DFT results

formula  case  theory  remark  result
antipolar o-HfO2 (201) film (Pbca, freestanding, 8 cation layers thick)  reference cell for hkl: 10.0 × 5.2 × 5.0 Å, adsorbate loading per face: 6 H2O per 74 Å²  r2SCAN+rVV10  this method missed its lab check  surface energy (mean of both faces, relative to the crystal and free H2O at 0 K) -0.05 J/m²; energy change from the bare film (per H2O taken up, negative if favorable) -1.571 eV
freestanding (110)-oriented film of TiO2 in the α-PbO2 structure (Pbcn, 4 cation layers thick)  reference cell for hkl: 4.5 × 5.5 × 4.9 Å, adsorbate loading per face: 2 H2O per 35 Å²  PBEsol on r2SCAN+rVV10 geometries  the same calculation in r2SCAN+rVV10 missed its lab check  surface energy (mean of both faces, relative to the crystal and free H2O at 0 K) -0.23 J/m²; energy change from the bare film (per H2O taken up, negative if favorable) -1.368 eV
free-standing (001) slab of tetragonal (P42/nmc) ZrO2 with 5 cation layers  Miller indices referred to a 3.6 × 3.6 × 5.2 Å cell, clean surface  HSE06 on r2SCAN+rVV10 geometries  not checked against measurements; it may have no barrier to the lower form; only metastable  surface energy (mean of both faces) 1.27 J/m²; energy relative to the bulk monoclinic (P21/c) phase 504.2 meV per cation; magnitude of the difference between its faces' vacuum levels 0.01 eV
antipolar o-Hf0.5Zr0.5O2 (001) film (Pbca, freestanding, 6 cation layers thick)  indexing basis (a, b, c) = (10.0, 5.2, 5.1) Å, interleaved Hf and Zr planes, ε_∥ = +3% (biaxial), both faces bare  PBEsol on r2SCAN+rVV10 geometries  not checked against measurements; it may have no barrier to the lower form; only metastable  surface energy (mean of both faces, relative to the equally strained crystal) 1.53 J/m²; energy relative to the bulk monoclinic (P21/c) phase without strain 575.9 meV per cation; magnitude of the difference between its faces' vacuum levels 0.14 eV